First-principles data

Si2GeO6 (C2, #5), +3% biaxial strain in the (001) plane, other dimensions held; GGA-PBE; calculated band gap: 4.44 eV